Calculated properties

SnGaNi₂ [P2₁] was studied in r²SCAN+rVV10, where its shear modulus G equals 29 GPa and its Young's modulus E equals 82 GPa.

Within DFT (r2SCAN), a (011) slab of HfCuCsTe₃ [Cmcm] is found to have a specific surface energy of 0.26 J/m².

Within r²SCAN+U, Mn₃Si₂O₂₅P₆ [R-3c] is found to have a formation enthalpy of -2.38 eV/atom.

ZnO [R-3] was studied in hybrid DFT (HSE06), where its magnetic moment equals 0.00 μ_B/atom. As measured, ZnO (P63mc) has a saturation moment per atom of 0.0045 μB (298 K, defect-induced magnetism, 480 nm thick film, maximum versus thickness; bulk is diamagnetic, SQUID magnetometry).